Simulation summary

BaTe2 (I4/mcm) by r2SCAN+rVV10 => smallest tellurium–tellurium separation d_min 2.79 Å, minimum Ba–Te interatomic distance 3.58 Å
Cu2Sr2TeSeF2 (P4mm) by r²SCAN => minimum Sr–F interatomic distance 2.48 Å, minimum Cu–Se interatomic distance 2.53 Å, minimum Cu–Te interatomic distance 2.65 Å